First-principles data

According to SCAN, zinc-blende CuO has an electronic DOS in a window of about ±0.2 eV centered on the Fermi energy of 1.127 states/eV per atom and a ⟨vF⟩ of 2.883 10⁵ m/s.

According to GGA-PBE, Mo3RuPt2Si3 (P3m1) has an electronic DOS in a window of about ±0.2 eV centered on the Fermi energy of 0.389 states/eV per atom.

At the GGA-PBE level, KTiOSe (Pmm2) (constrained to the RbTiOSe lattice) shows an electronic DOS in a window of about ±0.2 eV centered on the Fermi energy of 0.459 states/eV per atom, a ⟨vF⟩ of 1.634 10⁵ m/s, a spin polarization near the Fermi level of 97.75 % and a highest spin magnetic moment among all atomic sites of 0.820 Bohr magnetons.

According to PW91, NaSn3 (Pm-3m) (uniaxially strained by +2.4% along [001], zero transverse strain) has an electronic DOS in a window of about ±0.2 eV centered on the Fermi energy of 0.441 states/eV per atom.